Calculated properties

Within PBEsol, NiAs-type IrSn (P6_3/mmc) is found to have a power reflection coefficient at 589 nm of 58.59 %, an index of refraction n for 589 nm light of 2.165, an extinction coefficient κ (λ = 589 nm) of 3.301, an index of refraction n for 193 nm light of 1.474 and an extinction coefficient κ (λ = 193 nm) of 2.394. NbVCr4 (F-43m) (1 + 1 superlattice) was studied in AM05, where its power reflection coefficient at 589 nm equals 68.38 %, its index of refraction n for 589 nm light equals 4.586, its extinction coefficient κ (λ = 589 nm) equals 5.178, its index of refraction n for 193 nm light equals 0.863 and its extinction coefficient κ (λ = 193 nm) equals 2.691. tetragonal Zr2Nb2AlGa (P4mm) (1/1 superlattice) was studied in SG4, where its power reflection coefficient at 589 nm equals 49.22 %, its index of refraction n for 589 nm light equals 3.236, its extinction coefficient κ (λ = 589 nm) equals 2.747, its index of refraction n for 193 nm light equals 1.615 and its extinction coefficient κ (λ = 193 nm) equals 2.040. orthorhombic Zr2InAl (Cmmm) was studied in PBEsol, where its power reflection coefficient at 589 nm equals 48.03 %, its index of refraction n for 589 nm light equals 3.082, its extinction coefficient κ (λ = 589 nm) equals 2.657, its index of refraction n for 193 nm light equals 1.422 and its extinction coefficient κ (λ = 193 nm) equals 2.921. monoclinic NiIrGe2 (P2_1/c) (2/2 superlattice) was studied in PBEsol, where its power reflection coefficient at 589 nm equals 50.34 %, its index of refraction n for 589 nm light equals 3.729, its extinction coefficient κ (λ = 589 nm) equals 2.770, its index of refraction n for 193 nm light equals 1.694 and its extinction coefficient κ (λ = 193 nm) equals 2.567. In experiments on Na0.5K0.5NbO3 (alloy, Amm2), the refractive index is 2.23 (film, at 670 nm, along c, 298 K, approximate value, waveguide refractometry). Within PBEsol, tetragonal KNaNb2O6 (P4mm) (2/2 superlattice) is found to have a power reflection coefficient at 589 nm of 20.72 %, an index of refraction n for 589 nm light of 2.671, an extinction coefficient κ (λ = 589 nm) of 0.000, an index of refraction n for 193 nm light of 1.140 and an extinction coefficient κ (λ = 193 nm) of 0.511. Within r2SCAN, orthorhombic BaAu2AlGa (Pmm2) (1/1 superlattice) (remark: doubtful: two programs disagree under PBEsol) is found to have a power reflection coefficient at 589 nm of 64.25 %, an index of refraction n for 589 nm light of 2.510 and an extinction coefficient κ (λ = 193 nm) of 1.849. Within r2SCAN, trigonal Sr2Ag2AsBi (P3m1) (remark: doubtful) is found to have a power reflection coefficient at 589 nm of 44.66 %, an index of refraction n for 589 nm light of 4.705, an extinction coefficient κ (λ = 589 nm) of 1.208, an index of refraction n for 193 nm light of 1.489 and an extinction coefficient κ (λ = 193 nm) of 1.654. In the lab, KTa0.5Nb0.5O3 (alloy) shows a refractive index of 2.275 (film, at 488 nm). Within PBEsol, K2TaNbO6 (R3m) (1 + 1 superlattice) (remark: doubtful: two programs disagree under PBEsol) is found to have a power reflection coefficient at 589 nm of 20.61 %, an index of refraction n for 193 nm light of 1.126 and an extinction coefficient κ (λ = 193 nm) of 0.685. Within G0W0+BSE, monoclinic Al2SeSBr2 (Pm) is found to have a power reflection coefficient at 589 nm of 12.16 % and an index of refraction n for 589 nm light of 2.071. Within r2SCAN, monoclinic Mo4Rh2CoNi (P2_1/m) (2/2 superlattice) is found to have a power reflection coefficient at 589 nm of 62.51 %, an index of refraction n for 589 nm light of 4.561, an extinction coefficient κ (λ = 589 nm) of 4.212, an index of refraction n for 193 nm light of 1.034 and an extinction coefficient κ (λ = 193 nm) of 2.752. As measured, ZnSiO3 (amorphous) has a refractive index of 1.65 (at 589 nm). rhombohedral ZnSiO3 (R3c) was studied in HSE06+BSE, where its power reflection coefficient at 589 nm equals 9.706 % and its index of refraction n for 589 nm light equals 1.905.